Computed values

At the PBEsol level, monoclinic Nb₁₀Ta in C2/m, no. 12 (15 GPa) shows a mean atomic volume of 16.3 Å3/atom.

According to r2SCAN, BaSrAg2Au2Sn2Se8 in P2 (+2% biaxial strain in the (001) plane, other dimensions held) has a strain energy of 5.104 meV/atom and an average in-plane stress (tensile positive) of 1.452 GPa.

At the PET-MAD-S 1.6 (machine-learned potential) level, Cu2ZnZrSSe3 in P1 shows a GH of 16.99 GPa, a polycrystalline Young's modulus (Hill) of 47.01 GPa, a ν_VRH of 0.383, a polycrystalline longitudinal elastic wave velocity vl of 4.166 km s⁻¹, a polycrystalline transverse sound velocity of 1.812 km s⁻¹ and a θD from elastic constants of 216.9 K.

At the PBEsol+DMFT level, BaMnSb in P4/nmm (remark: not the ground state) shows a maximum long-time d-shell magnetic moment in the paramagnetic phase of 3.647 Bohr magnetons and a max. d-shell μ_inst of 3.731 Bohr magnetons.

At the r2SCAN+rVV10 level, orthorhombic Cr₂Nb₂TaN₅ in Imm2, no. 44 (15 GPa) shows a density of states N(E) averaged over approximately EF ± 0.2 eV of 0.382 states/eV per atom, a spin polarization P close to the Fermi level of -0.65 % and a largest local magnetic moment (spin contribution) of 2.436 Bohr magnetons.

According to r2SCAN, monoclinic MoSr₃O₆ in P2₁/c, no. 14 has a calculated VBM–CBM gap of 2.68 eV.

According to AM05, K2Tl3 in I4/mmm (remark: doubtful) has a density of states N(E) averaged over approximately EF ± 0.2 eV of 0.312 states/eV per atom.

According to PET-OMat-S (machine-learned potential), Co4Ni in Immm (-2% biaxial strain in the (100) plane) has a strain energy of 10.02 meV/atom and an average in-plane stress (tensile positive) of -7.331 GPa.

According to LDA, rhombohedral YRbCl₂Br₂ in R3m, no. 160 has a calculated VBM–CBM gap of 3.90 eV.

At the PET-MAD-S 1.6 (machine-learned potential) level, tetragonal Nb₄Ti in I4/m, no. 87 (remark: without LO-TO splitting) shows a highest-frequency Γ mode without LO–TO splitting of 199 1/cm.

At the PBEsol level, Y2S2Te in P-3m1 shows a density of 4.793 g/cm3, an average nearest-neighbor distance of 2.781 Å, a lattice parameter along the a axis of 4.431 Å, a c-axis length of 7.530 Å and a mean distance d_avg of the 4 nearest atoms from the Y site of 2.687 Å.

At the HSE06 level, rhombohedral SbB₄P₅ in R3m, no. 160 shows a calculated VBM–CBM gap of 0.00 eV.

According to PBEsol, orthorhombic Al₂CuIr₂MnZr₂ in Fmm2, no. 42 has a formation enthalpy of -0.60 eV/atom.

According to HSE06+D3(BJ), monoclinic V₂ZrHfSe₈ in P2/m, no. 10 (2 GPa) has a largest local magnetic moment (spin contribution) of 1.404 Bohr magnetons.

According to MACE-MPA-0 (machine-learned potential), tetragonal CuBa₂O₂Cl₂ in I4/mmm, no. 139 has a bulk modulus B of 36 GPa.

At the PBEsol level, rhombohedral Sc₄Sr₂BaO₉ in R3̄m, no. 166 shows a θD from elastic constants of 490.4 K.